DFT results

compound  system  theory  remark  result
TaNF₄_ad → TaF₄_ad + N_ad on TaN(101̄1) (ε phase, N termination)  -  optB88-vdW//rev-vdW-DF2  this method puts whole depositions too far uphill  surface reaction energy ΔE, each adsorbate in its own cell 0.40 eV
amorphous Si₃N₄ surface bearing 4.3 fluorine atoms and 4.3 NH groups per square nanometer  etch step (*N)2SiF2 + HF(g) + NH3(g) → (*N)SiF3 + *NH + NH3(g) (HF breaking the Si-N back bond, with NH3 as the proton's relay; once the site has reacted with 1 HF), at the silicon atom that originally has 1.58 and 1.58 Å Si-F bonds and 1.72 and 1.74 Å Si-N bonds, losing the 1.72 Å bond, 1.16 nm² per cell  HSE06-D3(BJ)//r2SCAN+rVV10  not checked against measurements; its edge-sharing tetrahedra may be unusually reactive; one patch of a glass that a learned potential made; one site of one small amorphous model; the surface is metastable, as it has a lower form  E_rxn (non-interacting products minus non-interacting reactants) -0.93 eV; ΔE (separated reactants → adsorbed products) -1.35 eV